DFT results

formula	case	functional	remark	overall ESR hyperfine broadening from In, Ga and H nuclei (standard deviation σ) [mT]	RMS field spread σ<sub>B</sub> of the whole In, Ga and H EPR hyperfine pattern about its center of gravity (largest single-nucleus contribution excluded) [mT]	participation ratio P of the spin distribution (~170-atom cell, whole cell = 1)
amorphous InGaZnO<sub>4</sub> with a low mass density of 4.75 g cm⁻³	O vacancy (charge +1; the missing O was bonded to 1 In, 1 Ga and 2 Zn; nearest metals Zn at 2.1 Å, Ga at 2.2 Å, In at 2.4 Å, Zn at 2.9 Å and Zn at 2.9 Å)	LAK on r2SCAN geometries	not checked against measurements; a learned potential made the glass; this form is never the stable one in HSE06	700.3	6.5	0.025